LiCuSb2S4 (space group Pm), (011) surface plane by r²SCAN → surface energy per unit area 0.2 J/m²
Ba3HfO5 (space group Amm2), (001) surface plane by r²SCAN → surface energy per unit area 0.8 J/m²
La2W2O9 (space group P21/c), (010) surface plane by r²SCAN → surface energy per unit area 0.9 J/m²
Y5V2O12 (space group P-1), (10-1) surface plane by r²SCAN+U → surface energy per unit area 1.0 J/m²
Ba6Al2Te3O18 (space group Immm), (110) surface plane by r²SCAN → surface energy per unit area 0.8 J/m²
PbSnP4N8 (space group R3m), (11-23) surface plane by r²SCAN+rVV10 (remark: may be polar) → surface energy per unit area 1.7 J/m²
Cs5RbPtTe2 (space group Pm), (11-1) surface by r²SCAN+rVV10 → surface energy per unit area 0.3 J/m²
β-MoGe2 (space group I4/mmm), (110) surface by r²SCAN+rVV10 → surface energy per unit area 2.1 J/m²
CrNbO4 (space group Pbcn), (101) surface plane by r²SCAN → surface energy per unit area 1.3 J/m²
AgHF2 (space group Pa-3), (110) surface plane by r²SCAN → surface energy per unit area 0.2 J/m²
Pb2AcIClF5 (space group C2), (010) surface by r²SCAN+rVV10 → surface energy per unit area 0.2 J/m²
Mg9Zn2As4Te5 (space group R-3m), (10-17) surface plane by r²SCAN+rVV10 → surface energy per unit area 0.7 J/m²
Ta2O5 (space group I-4m2), (001) surface plane by r²SCAN (remark: may be polar) → surface energy per unit area 1.4 J/m²
Ba4Bi5As2 (space group P2/m), (20-1) surface by r²SCAN+rVV10 → surface energy per unit area 0.5 J/m²
ZnO2 (space group Pnnm), (210) surface plane by r²SCAN → surface energy per unit area 1.0 J/m²
PaPt5Al (space group P4/mmm), (001) surface by r²SCAN → surface energy per unit area 1.7 J/m²
BaSc2TeSe3 (space group Cmcm), (130) surface plane by r²SCAN → surface energy per unit area 0.4 J/m²
MnGaO3 (space group C2/m), (100) surface plane by r²SCAN → surface energy per unit area 0.3 J/m²
ordered CdSe0.8S0.2 (space group P3m1), (11-21) surface plane by r²SCAN+rVV10 → surface energy per unit area 0.5 J/m²
TlHf2S4 (space group Pnma), (101) surface by r²SCAN → surface energy per unit area 0.4 J/m²
chalcopyrite BeSnP2, (116) surface plane by r²SCAN → surface energy per unit area 1.1 J/m²
Na3RhAu2Sn3 (space group P-62m), (10-11) surface plane by r²SCAN → surface energy per unit area 0.7 J/m²
Hf3CoIrCuInSb2 (space group P3m1), (10-14) surface plane, NM calculation by r²SCAN (remark: may be polar) → surface energy per unit area 1.9 J/m²
Ag5Au2In5(SO4)12 (space group P2/m), (110) surface plane by r²SCAN (remark: perhaps lowered by a distortion) → surface energy per unit area 0.6 J/m²
ordered Mg0.5Cd0.5S (space group P41212), (201) surface plane by r²SCAN+rVV10 → surface energy per unit area 0.6 J/m²
ordered AlSb0.5P0.5 (space group P-4m2), (113) surface plane by r²SCAN+rVV10 → surface energy per unit area 0.9 J/m²
Sc2GeSe (space group P63/mmc), (10-12) surface by r²SCAN → surface energy per unit area 1.1 J/m²
BiAlTe2 (space group P-3m1), (0001) surface plane by r²SCAN+rVV10 → surface energy per unit area 0.1 J/m²
Mg2Cd3TeS4 (space group I-4m2), (101) surface plane by r²SCAN+rVV10 (remark: may be polar) → surface energy per unit area 0.6 J/m²
Sr3ZrO5 (space group P4/mbm), (001) surface plane by r²SCAN+rVV10 → surface energy per unit area 0.9 J/m²
Ga9Ge2BiAs6 (space group Imm2), (110) surface plane by r²SCAN → surface energy per unit area 0.7 J/m²
As2P2S7 (space group P21/c), (010) surface by r²SCAN+rVV10 → surface energy per unit area 0.2 J/m²